Computed values

aluminum vanadium fluoride AlV$_2$F$_9$ (P$\bar{3}$m1)
functional: r2SCAN+U
theoretical E$_g$^dir: 1.86 eV

rubidium uranium plutonium oxide RbUPuO$_6$ (C2/m)
functional: HSE
theoretical E$_g$^dir: 2.58 eV

InGe2NbO8 (I-4m2)
functional: HSE
theoretical E$_g$^dir: 4.69 eV
theoretical band-gap energy (incl. SOC): 4.69 eV

Tl2AgFeF6 (R-3)
functional: HSE
theoretical E$_g$^dir: 3.60 eV
theoretical band-gap energy (incl. SOC): 3.54 eV

lithium iron palladium oxide Li$_4$FePdO$_6$ (C2)
functional: r2SCAN+U
theoretical E$_g$^dir: 0.27 eV

As2S5 (C2/c)
functional: GW (G0W0@r2SCAN)
theoretical E$_g$^dir: 2.50 eV
Z(VBM): 0.73
quasiparticle weight at the conduction band minimum: 0.76
theoretical band-gap energy (incl. SOC): 2.40 eV
theoretical minimum direct band gap with spin-orbit coupling: 2.50 eV
experiment: As2S5 (amorphous): optical gap = 2.2 eV (optical absorption edge)

sodium aluminum vanadium fluoride NaAlVF$_6$ (P$\bar{3}$1c)
functional: HSE
theoretical E$_g$^dir: 4.34 eV

aluminum sulfide Al$_2$S$_3$ (C2/m)
functional: r²SCAN
theoretical E$_g$^dir: 2.16 eV
experiment: Al2S3 (P61): band gap = 4.1 eV

Ca2Zn(BO3)2 (C2/m)
functional: HSE
theoretical E$_g$^dir: 6.08 eV
theoretical band-gap energy (incl. SOC): 6.01 eV

gallium chromium molybdenum oxide Ga$_2$CrMoO$_6$ (C2/c)
functional: HSE
theoretical E$_g$^dir: 2.96 eV

AgMnP$_2$O$_7$ (P2$_1$/c)
functional: r2SCAN+U
theoretical E$_g$^dir: 1.26 eV

MgRuNbO6 (P42nm)
functional: HSE
theoretical E$_g$^dir: 2.39 eV

YbBe$_2$AsP (P3m1)
functional: HSE
theoretical E$_g$^dir: 1.37 eV
theoretical band-gap energy (incl. SOC): 0.44 eV
theoretical minimum direct band gap with spin-orbit coupling: 0.89 eV

C$_{12}$H$_{16}$Fe$_2$N$_4$O$_2$S$_2$ (Cc)
functional: r2SCAN+rVV10
theoretical E$_g$^dir: 2.83 eV

cesium thallium vanadium oxide CsTlV$_2$O$_6$ (C2/c)
functional: r²SCAN
theoretical E$_g$^dir: 3.15 eV
theoretical band-gap energy (incl. SOC): 2.98 eV

C$_{12}$H$_{13}$NO (P2$_1$)
functional: HSE
theoretical E$_g$^dir: 2.77 eV
theoretical band-gap energy (incl. SOC): 2.77 eV